Simulation summary

HSE06 (partly with r²SCAN force constants) + T-matrix and Boltzmann transport run on zinc-blende GeSi, gold dopant on a germanium site, ordered approximant, net defect charge -1 e, 1×10²⁶ defects/m³, e-ph scattering omitted (remark: the same calculation in r2SCAN missed its lab check on dopants that give free carriers; rough, as its electronic state depends on the k-points; the real, disordered material conducts heat much less well; the force constants are rough) finished: phonon heat conductivity at a temperature of 200 K = 37.2 W m-1 K-1, phonon heat conductivity at a temperature of 400 K = 24.2 W m-1 K-1, phonon heat conductivity at a temperature of 600 K = 19.2 W m-1 K-1
r²SCAN + T-matrix and Boltzmann transport run on beta-Si3N4 [P63/m], interstitial H, charge -1, no free-carrier scattering, 1e20 defects/cm³, averaged over directions (remark: this method missed its lab check on dopants that give free carriers; the defect's scattering is probably a little low; this method makes the pure crystal's conductivity far too high) finished: phonon heat conductivity at a temperature of 200 K = 224 W m-1 K-1, phonon heat conductivity at a temperature of 400 K = 103 W m-1 K-1, phonon heat conductivity at a temperature of 600 K = 67.3 W m-1 K-1